## bare (0001)-oriented α-Al2O3 substrate, reaction SiH3* → SiH2* + H* (further dissociation; following SiH3(NiPr2) → SiH3* + NiPr2*; the grafted Si is bonded to one O of the surface), 1.37 nm² cell
r²SCAN+rVV10 results
R(H-Al) in the transition-state geometry, new bond: 1.88 Å
R(Si-O) in the transition-state geometry, new bond: 2.52 Å
d(Si–H) at the TS (bond cleaved): 1.58 Å
lower bound on the magnitude of the imaginary frequency at the transition state: 142 cm-1